DFT results

DFT-HSE06 gives the Ni-Rh-Al compound NiRh3Al8 (space group No. 221) (remark: doubtful: it includes the strain energy of another functional's geometry) a formation enthalpy of -0.7 eV per atom.

DFT-HSE06 gives the calcium lead telluride CaPbTe2 (space group No. 123) an average volume per atom of 34 A^3/atom.